First-principles data

Task: estimate the r2SCAN ΔSCF on r2SCAN+rVV10 geometries result for a surface Mo atom (bonded to 10 Mo, and to N of the adsorbate; 0.1 Å above the adsorbate-free surface's top heavy atom; one of 3 alike) beside adsorbed atomic N on bare Mo(110) (coverage 0.89 per nm²).
Answer: Mo 3d5/2 XPS peak position on a Fermi-referenced binding-energy scale calibrated with one measured line 227.96 eV, XPS chemical shift of Mo 3d5/2 from the substrate component 0.06 eV, Mo 3d5/2 BE shift from the substrate line (initial-state part only) 0.13 eV and relaxation contribution to the Mo 3d5/2 chemical shift with respect to the substrate peak -0.07 eV